- the reaction SiF2I* → SiFI* + F* on Ru/Si-terminated CsCl-type RuSi(110): harmonic transition-state theory on r2SCAN+rVV10//rev-vdW-DF2 (remark: the same calculation in rev-vdW-DF2 missed its lab check on barriers) decadic logarithm of the forward rate coefficient in s⁻¹ at 200 °C -2.1, decadic logarithm of the forward rate coefficient in s⁻¹ at 300 °C 0.5, decadic logarithm of the forward rate coefficient in s⁻¹ at 400 °C 2.3, log10 of the reverse reaction rate per site in s⁻¹ at unit coverages and 300 °C 10.7
- the reaction TiCpCl3* + SiCl3* → TiCpCl2* + SiCl4* on Si-terminated C54-TiSi2(111): harmonic transition-state theory on RPBE//rev-vdW-DF2 (remark: DFT didn't follow the whole path; further bonds break past the saddle) log10 of the forward rate coefficient in s⁻¹ per surface site at 200 °C, for unit coverages of the reactants -3.1, log10 of the forward rate coefficient in s⁻¹ per surface site at 300 °C, for unit coverages of the reactants -0.6, log10 of the forward rate coefficient in s⁻¹ per surface site at 400 °C, for unit coverages of the reactants 1.2, log10 of the reverse reaction rate per site in s⁻¹ at unit coverages and 300 °C 3.7
- the reaction cyclo[C(CC)CHCHCHCHCH]* → cyclo[C(CC)CCHCHCHCH]* + H* on Mo(111): harmonic transition-state theory on r2SCAN+rVV10//rev-vdW-DF2 (remark: the same calculation in rev-vdW-DF2 missed its lab check on barriers) decadic logarithm of the forward rate coefficient in s⁻¹ at 200 °C 7.8, decadic logarithm of the forward rate coefficient in s⁻¹ at 300 °C 8.8, decadic logarithm of the forward rate coefficient in s⁻¹ at 400 °C 9.5
- surface reaction Ru(cyclo[C(CHCH$_3$)CHCHCHCHCH])(chd)(ads) → Ru(chd)(ads) + cyclo[C(CHCH$_3$)CHCHCHCHCH](ads) on Ru(0001), chd: 1,3-cyclohexadiene: harmonic transition-state theory on RPBE//rev-vdW-DF2 (remark: close to its periodic image, so may depend on the cell's size; the barrier may be far too high, as the path may not begin at the reactant's lowest pose; no saddle, as the path falls straight to the products) decadic logarithm of the forward rate coefficient in s⁻¹ at 200 °C 11.9, decadic logarithm of the forward rate coefficient in s⁻¹ at 300 °C 12.1, decadic logarithm of the forward rate coefficient in s⁻¹ at 400 °C 12.3, log10 of the reverse reaction rate per site in s⁻¹ at unit coverages and 300 °C 3.1
- Ta(NH$_2$)Br$_3$* + HBr* formation from Ta(HBr)(NH$_2$)Br$_3$* on the (10$\bar{1}$1) plane of ε-TaN with a terminating N layer: harmonic transition-state theory on r2SCAN+rVV10//rev-vdW-DF2 (remark: the same calculation in rev-vdW-DF2 missed its lab check on barriers; no saddle was found on the path) decadic logarithm of the forward rate coefficient in s⁻¹ at 200 °C 12.8, decadic logarithm of the forward rate coefficient in s⁻¹ at 300 °C 13.1, decadic logarithm of the forward rate coefficient in s⁻¹ at 400 °C 13.1, log10 of the reverse reaction rate per site in s⁻¹ at unit coverages and 300 °C 3.6
- Br atom transfer from adsorbed TaBr$_2$ to the Al-terminated Al$_3$Ta(110) surface, leaving TaBr*: harmonic transition-state theory on optB88-vdW//rev-vdW-DF2 (remark: the same calculation in rev-vdW-DF2 missed its lab check on barriers) decadic logarithm of the forward rate coefficient in s⁻¹ at 200 °C 5.6, decadic logarithm of the forward rate coefficient in s⁻¹ at 300 °C 6.7, decadic logarithm of the forward rate coefficient in s⁻¹ at 400 °C 7.5, log10 of the reverse reaction rate per site in s⁻¹ at unit coverages and 300 °C 10.6
- breakdown of CH$_3$CO already adsorbed on iridium (211) into CH$_3$* and CO*: harmonic transition-state theory on optB88-vdW//rev-vdW-DF2 (remark: the same calculation in rev-vdW-DF2 missed its lab check on barriers) decadic logarithm of the forward rate coefficient in s⁻¹ at 200 °C 3.7, decadic logarithm of the forward rate coefficient in s⁻¹ at 300 °C 5.4, decadic logarithm of the forward rate coefficient in s⁻¹ at 400 °C 6.6, log10 of the reverse reaction rate per site in s⁻¹ at unit coverages and 300 °C -2.4
- surface reaction cyclo[C(CH$_2$)CCHCHCH](ads) → cyclo[C(CH)CCHCHCH](ads) + H(ads) on Pt(111): harmonic transition-state theory on r2SCAN+rVV10//rev-vdW-DF2 (remark: the same calculation in rev-vdW-DF2 missed its lab check on barriers) decadic logarithm of the forward rate coefficient in s⁻¹ at 200 °C 4.3, decadic logarithm of the forward rate coefficient in s⁻¹ at 300 °C 5.9, decadic logarithm of the forward rate coefficient in s⁻¹ at 400 °C 7.1, log10 of the reverse reaction rate per site in s⁻¹ at unit coverages and 300 °C 6.5
- elementary step c-(CCCHCHCH)* → CHCHCHCC* on the silicon-terminated PtSi(011) surface (cell with b < a < c): harmonic transition-state theory on r2SCAN+rVV10//rev-vdW-DF2 (remark: the same calculation in rev-vdW-DF2 missed its lab check on barriers) decadic logarithm of the forward rate coefficient in s⁻¹ at 200 °C -13.8, decadic logarithm of the forward rate coefficient in s⁻¹ at 300 °C -9.1, decadic logarithm of the forward rate coefficient in s⁻¹ at 400 °C -5.8
- the reaction CHCHCH* → C2H2* + CH* on Al/Ni-terminated NiAl(110): harmonic transition-state theory on rev-vdW-DF2 (remark: this method missed its lab check on barriers) decadic logarithm of the forward rate coefficient in s⁻¹ at 200 °C 3.2, decadic logarithm of the forward rate coefficient in s⁻¹ at 300 °C 4.9, decadic logarithm of the forward rate coefficient in s⁻¹ at 400 °C 6.1, log10 of the reverse reaction rate per site in s⁻¹ at unit coverages and 300 °C 4.9
- bond-breaking step that turns adsorbed SiCl$_2$I$_2$ into adsorbed SiCl$_2$I plus iodine adatom on Ni/Si-terminated NiSi(111): harmonic transition-state theory on optB88-vdW//rev-vdW-DF2 (remark: the same calculation in rev-vdW-DF2 missed its lab check on barriers) decadic logarithm of the forward rate coefficient in s⁻¹ at 200 °C 11.9, decadic logarithm of the forward rate coefficient in s⁻¹ at 300 °C 12.1, decadic logarithm of the forward rate coefficient in s⁻¹ at 400 °C 12.2, log10 of the reverse reaction rate per site in s⁻¹ at unit coverages and 300 °C -3.1, log10 of the fraction of gas-phase collisions with the surface that lead to reaction at 300 °C 0.0
- the reaction CH3N(CH2)CH2CN(CH)CH3* → CH3N(CH)CH2CN(CH)CH3* + H* on Al/Co-terminated CoAl(110): harmonic transition-state theory on RPBE//rev-vdW-DF2 decadic logarithm of the forward rate coefficient in s⁻¹ at 200 °C 7.7, decadic logarithm of the forward rate coefficient in s⁻¹ at 300 °C 8.7, decadic logarithm of the forward rate coefficient in s⁻¹ at 400 °C 9.4, log10 of the reverse reaction rate per site in s⁻¹ at unit coverages and 300 °C 7.2
- the reaction CH2CHCCH2* + O* → CH2CCHCH* + OH* on Rh(111): harmonic transition-state theory on rev-vdW-DF2 (remark: this method missed its lab check on barriers) log10 of the forward rate coefficient in s⁻¹ per surface site at 200 °C, for unit coverages of the reactants -0.6, log10 of the forward rate coefficient in s⁻¹ per surface site at 300 °C, for unit coverages of the reactants 1.9, log10 of the forward rate coefficient in s⁻¹ per surface site at 400 °C, for unit coverages of the reactants 3.6, log10 of the reverse reaction rate per site in s⁻¹ at unit coverages and 300 °C 2.9
- reaction Al(CH3CH(CH2)CH3)3* + TiCpCl3* → Al(CH3CH(CH2)CH3)3Cl* + TiCpCl2* on Al-terminated γ-TiAl(110): harmonic transition-state theory on optB88-vdW//rev-vdW-DF2 (remark: the same calculation in rev-vdW-DF2 missed its lab check on barriers; the program warned about an electronic state; a lower minimum lies just before the saddle; only an estimate, as no saddle converged) log10 of the forward rate coefficient in s⁻¹ per surface site at 200 °C, for unit coverages of the reactants 7.2, log10 of the forward rate coefficient in s⁻¹ per surface site at 300 °C, for unit coverages of the reactants 7.8, log10 of the forward rate coefficient in s⁻¹ per surface site at 400 °C, for unit coverages of the reactants 8.3
- surface reaction cyclo[CH(SiCl$_2$)CHCHCHCH](ads) → Cp(ads) + SiCl$_2$(ads) on δ-Ni$_2$Si(100) with Ni termination (b < a < c setting): harmonic transition-state theory on RPBE//rev-vdW-DF2 decadic logarithm of the forward rate coefficient in s⁻¹ at 200 °C 2.6, decadic logarithm of the forward rate coefficient in s⁻¹ at 300 °C 4.7, decadic logarithm of the forward rate coefficient in s⁻¹ at 400 °C 6.2, log10 of the reverse reaction rate per site in s⁻¹ at unit coverages and 300 °C 5.2
- AlBr* + H* → Al* + HBr* on the W(110) surface: harmonic transition-state theory on optB88-vdW//rev-vdW-DF2 (remark: the same calculation in rev-vdW-DF2 missed its lab check on barriers; probably too high; no saddle, and the path may rise further) log10 of the forward rate coefficient in s⁻¹ per surface site at 200 °C, for unit coverages of the reactants -9.4, log10 of the forward rate coefficient in s⁻¹ per surface site at 300 °C, for unit coverages of the reactants -5.2, log10 of the forward rate coefficient in s⁻¹ per surface site at 400 °C, for unit coverages of the reactants -2.2, log10 of the reverse reaction rate per site in s⁻¹ at unit coverages and 300 °C 13.1
- WF$_5$(ads) → WF$_4$(ads) + F(ads) on Si-terminated tetragonal WSi$_2$(112): harmonic transition-state theory on optB88-vdW//rev-vdW-DF2 (remark: the same calculation in rev-vdW-DF2 missed its lab check on barriers; further bonds break past the saddle) decadic logarithm of the forward rate coefficient in s⁻¹ at 200 °C 12.2, decadic logarithm of the forward rate coefficient in s⁻¹ at 300 °C 12.3, decadic logarithm of the forward rate coefficient in s⁻¹ at 400 °C 12.4, log10 of the reverse reaction rate per site in s⁻¹ at unit coverages and 300 °C 5.2
- H atom transfer from adsorbed CHOH to the Si-terminated NbSi$_2$(10$\bar{1}$2) surface, leaving HCO*: harmonic transition-state theory on r2SCAN+rVV10//rev-vdW-DF2 (remark: the same calculation in rev-vdW-DF2 missed its lab check on barriers; the surface itself rearranges) decadic logarithm of the forward rate coefficient in s⁻¹ at 200 °C 8.8, decadic logarithm of the forward rate coefficient in s⁻¹ at 300 °C 9.6, decadic logarithm of the forward rate coefficient in s⁻¹ at 400 °C 10.1, log10 of the reverse reaction rate per site in s⁻¹ at unit coverages and 300 °C 2.0
- dissociation of adsorbed Al(CH$_3$CH(CH$_2$)CH$_3$)2(Cp) into adsorbed Al(CH$_3$CH(CH$_2$)CH$_3$)2 and adsorbed Cp on Al/Rh-terminated RhAl(110): harmonic transition-state theory on r2SCAN+rVV10//rev-vdW-DF2 (remark: the same calculation in rev-vdW-DF2 missed its lab check on barriers; no saddle was found on the path) decadic logarithm of the forward rate coefficient in s⁻¹ at 200 °C 12.9, decadic logarithm of the forward rate coefficient in s⁻¹ at 300 °C 13.0, decadic logarithm of the forward rate coefficient in s⁻¹ at 400 °C 13.0, log10 of the reverse reaction rate per site in s⁻¹ at unit coverages and 300 °C 9.6, log10 of the fraction of gas-phase collisions with the surface that lead to reaction at 300 °C 0.0
- reaction SiH* → H* + Si* on Sc/Si-terminated ScSi(010) (axes c < a < b): harmonic transition-state theory on rev-vdW-DF2 (remark: this method missed its lab check on barriers; the program warned about an electronic state) decadic logarithm of the forward rate coefficient in s⁻¹ at 200 °C 9.0, decadic logarithm of the forward rate coefficient in s⁻¹ at 300 °C 9.7, decadic logarithm of the forward rate coefficient in s⁻¹ at 400 °C 10.2, log10 of the reverse reaction rate per site in s⁻¹ at unit coverages and 300 °C 8.2
- the reaction SiF4* → SiF3* + F* on Co/Si-terminated CoSi(100): harmonic transition-state theory on optB88-vdW//rev-vdW-DF2 (remark: the same calculation in rev-vdW-DF2 missed its lab check on barriers; DFT didn't follow the whole path) decadic logarithm of the forward rate coefficient in s⁻¹ at 200 °C 2.9, decadic logarithm of the forward rate coefficient in s⁻¹ at 300 °C 4.4, decadic logarithm of the forward rate coefficient in s⁻¹ at 400 °C 5.5, log10 of the reverse reaction rate per site in s⁻¹ at unit coverages and 300 °C -0.8, log10 of the fraction of gas-phase collisions with the surface that lead to reaction at 300 °C -8.0
- bond cleavage in Mo(NH$_3$)* yielding Mo(NH$_2$)* and H* on the Mo/N-terminated (001) facet of β-phase Mo$_2$N: harmonic transition-state theory on r2SCAN+rVV10//rev-vdW-DF2 (remark: the same calculation in rev-vdW-DF2 missed its lab check on barriers; the barrier may be too low, as DFT didn't follow the whole path) decadic logarithm of the forward rate coefficient in s⁻¹ at 200 °C 5.2, decadic logarithm of the forward rate coefficient in s⁻¹ at 300 °C 6.4, decadic logarithm of the forward rate coefficient in s⁻¹ at 400 °C 7.2, log10 of the reverse reaction rate per site in s⁻¹ at unit coverages and 300 °C 0.6
- chlorine transfer from adsorbed Al(CH$_3$CH(CH$_2$)CH$_3$)Cl to the Al/Sc-terminated Al$_3$Sc(111) surface leaving adsorbed Al(CH$_3$CH(CH$_2$)CH$_3$): harmonic transition-state theory on r2SCAN+rVV10//rev-vdW-DF2 (remark: the same calculation in rev-vdW-DF2 missed its lab check on barriers) decadic logarithm of the forward rate coefficient in s⁻¹ at 200 °C 11.0, decadic logarithm of the forward rate coefficient in s⁻¹ at 300 °C 11.3, decadic logarithm of the forward rate coefficient in s⁻¹ at 400 °C 11.5, log10 of the reverse reaction rate per site in s⁻¹ at unit coverages and 300 °C 11.0
- the reaction ZrCl3* → ZrCl2* + Cl* on Si-terminated ZrSi2(021) (axes c < a < b): harmonic transition-state theory on optB88-vdW//rev-vdW-DF2 (remark: the same calculation in rev-vdW-DF2 missed its lab check on barriers) decadic logarithm of the forward rate coefficient in s⁻¹ at 200 °C 2.7, decadic logarithm of the forward rate coefficient in s⁻¹ at 300 °C 4.5, decadic logarithm of the forward rate coefficient in s⁻¹ at 400 °C 5.7, log10 of the reverse reaction rate per site in s⁻¹ at unit coverages and 300 °C 5.3
- the reaction Al(C2H5)I2* → Al(C2H5)I* + I* on Al-terminated Al3Ti(110): harmonic transition-state theory on optB88-vdW//rev-vdW-DF2 (remark: the same calculation in rev-vdW-DF2 missed its lab check on barriers) decadic logarithm of the forward rate coefficient in s⁻¹ at 200 °C 11.8, decadic logarithm of the forward rate coefficient in s⁻¹ at 300 °C 11.9, decadic logarithm of the forward rate coefficient in s⁻¹ at 400 °C 11.9, log10 of the reverse reaction rate per site in s⁻¹ at unit coverages and 300 °C 11.9, log10 of the fraction of gas-phase collisions with the surface that lead to reaction at 300 °C 0.0
- surface reaction SiClI(a) → SiCl(a) + I(a) on the Si termination of TiSi(210) (unit cell axes b < c < a): harmonic transition-state theory on rev-vdW-DF2 (remark: this method missed its lab check on barriers) decadic logarithm of the forward rate coefficient in s⁻¹ at 200 °C 11.3, decadic logarithm of the forward rate coefficient in s⁻¹ at 300 °C 11.5, decadic logarithm of the forward rate coefficient in s⁻¹ at 400 °C 11.7, log10 of the reverse reaction rate per site in s⁻¹ at unit coverages and 300 °C 12.4
- the reaction CH3CH(CH3)CH3* → CH3C(CH3)CH3* + H* on Hf/N-terminated HfN(100): harmonic transition-state theory on r2SCAN+rVV10//rev-vdW-DF2 (remark: the same calculation in rev-vdW-DF2 missed its lab check on barriers; the program warned about an electronic state) decadic logarithm of the forward rate coefficient in s⁻¹ at 200 °C -1.7, decadic logarithm of the forward rate coefficient in s⁻¹ at 300 °C 0.7, decadic logarithm of the forward rate coefficient in s⁻¹ at 400 °C 2.4, log10 of the reverse reaction rate per site in s⁻¹ at unit coverages and 300 °C -4.0, log10 of the fraction of gas-phase collisions with the surface that lead to reaction at 300 °C -10.1
- the reaction SiCl2CH3* → CH3* + SiCl2* on Si-terminated NiSi2(111): harmonic transition-state theory on optB88-vdW//rev-vdW-DF2 (remark: the same calculation in rev-vdW-DF2 missed its lab check on barriers) decadic logarithm of the forward rate coefficient in s⁻¹ at 200 °C -6.6, decadic logarithm of the forward rate coefficient in s⁻¹ at 300 °C -3.2, decadic logarithm of the forward rate coefficient in s⁻¹ at 400 °C -0.9, log10 of the reverse reaction rate per site in s⁻¹ at unit coverages and 300 °C -1.5
- reaction TaI$_5$* + SiH$_3$* → TaI$_4$* + SiH$_3$I* on the Si-terminated TaSi$_2$(10$\bar{1}$2) surface: harmonic transition-state theory on r2SCAN+rVV10//rev-vdW-DF2 (remark: the same calculation in rev-vdW-DF2 missed its lab check on barriers; close to its periodic image, so may depend on the cell's size; the barrier may be far too high, as the path may not begin at the reactant's lowest pose; further bonds break past the saddle) log10 of the forward rate coefficient in s⁻¹ per surface site at 200 °C, for unit coverages of the reactants -0.2, log10 of the forward rate coefficient in s⁻¹ per surface site at 300 °C, for unit coverages of the reactants 2.2, log10 of the forward rate coefficient in s⁻¹ per surface site at 400 °C, for unit coverages of the reactants 3.8, log10 of the reverse reaction rate per site in s⁻¹ at unit coverages and 300 °C 1.5
- H atom transfer from adsorbed C$_2$H$_4$ to the Al-terminated RuAl(100) surface, leaving CH$_2$CH*: harmonic transition-state theory on rev-vdW-DF2 (remark: this method missed its lab check on barriers) decadic logarithm of the forward rate coefficient in s⁻¹ at 200 °C 1.8, decadic logarithm of the forward rate coefficient in s⁻¹ at 300 °C 3.7, decadic logarithm of the forward rate coefficient in s⁻¹ at 400 °C 5.1, log10 of the reverse reaction rate per site in s⁻¹ at unit coverages and 300 °C 6.7, log10 of the fraction of gas-phase collisions with the surface that lead to reaction at 300 °C -4.8
- the reaction Ir(Cp)* + H* → Ir* + CpH* on Si-terminated IrSi(011) (axes b < a < c): harmonic transition-state theory on rev-vdW-DF2 (remark: this method missed its lab check on barriers; only an estimate, as no saddle converged) log10 of the forward rate coefficient in s⁻¹ per surface site at 200 °C, for unit coverages of the reactants -13.6, log10 of the forward rate coefficient in s⁻¹ per surface site at 300 °C, for unit coverages of the reactants -9.2, log10 of the forward rate coefficient in s⁻¹ per surface site at 400 °C, for unit coverages of the reactants -6.1, log10 of the reverse reaction rate per site in s⁻¹ at unit coverages and 300 °C 1.3
- the reaction HCHO* → CH2* + O* on Cu(111): harmonic transition-state theory on rev-vdW-DF2 (remark: this method missed its lab check on barriers) decadic logarithm of the forward rate coefficient in s⁻¹ at 200 °C -0.3, decadic logarithm of the forward rate coefficient in s⁻¹ at 300 °C 1.9, decadic logarithm of the forward rate coefficient in s⁻¹ at 400 °C 3.5, log10 of the reverse reaction rate per site in s⁻¹ at unit coverages and 300 °C 5.4, log10 of the fraction of gas-phase collisions with the surface that lead to reaction at 300 °C -12.5